{"compound": "Pd3GaAs", "space_group": "Pmc21", "method": "r2SCAN", "CIE 1976 lightness": 79, "CIELAB a*": 2, "b* value": 1, "CIELAB chroma": 2}
{"compound": "FGdNaO12P3Sr3", "space_group": "P-3", "method": "r2SCAN", "cell volume per atom [A^3/atom]": 13.4}